Simulation summary

According to r2SCAN+U, orthorhombic BaMgVF₆ (Cccm) has a cell volume per atom of 14.7 Å³ per atom. At the r2SCAN+U+rVV10 level, monoclinic Ga₂CrO₅ (P2/m) shows a volumetric mass density of 5.36 g/cm3, a ΔE vs. competing phases of 32 meV atom⁻¹ and an electronic DOS g(E_F) of 0.06 per eV per atom. According to r2SCAN+rVV10, hexagonal Sc₂Zr₃S₅ (P6̄m2) has a volumetric mass density of 4.91 g/cm3, a ΔE vs. competing phases of 49 meV atom⁻¹, a cohesive energy of the solid of 6.14 eV atom⁻¹ and an electronic DOS g(E_F) of 0.40 per eV per atom. At the r2SCAN level, triclinic NbWTe₄ (P1̄) shows a cell volume per atom of 27.1 Å³ per atom.